We ran RPBE on an individual In adatom at the Ru(0001) B-step with triangular microfacets (remark: the same calculation in r2SCAN+rVV10 missed its lab check on barriers) and found that its diffusion barrier for hops on the terrace above the step is 0.052 eV, its Ed for hopping along the lower side of the step edge is 0.239 eV, its downhill hopping barrier across the step, from the upper edge is 0.313 eV and its additional step-edge barrier for hopping down, taken as descent saddle energy minus terrace saddle energy is 0.342 eV.

When an individual Ni adatom at the Os(0001) B-step with triangular microfacets is calculated with RPBE (remark: the same calculation in r2SCAN+rVV10 missed its lab check on barriers), the diffusion barrier for hops on the terrace above the step is 0.317 eV, the Ed for hopping along the lower side of the step edge is 0.485 eV, the downhill hopping barrier across the step, from the upper edge is 0.393 eV and the additional step-edge barrier for hopping down, taken as descent saddle energy minus terrace saddle energy is 0.097 eV.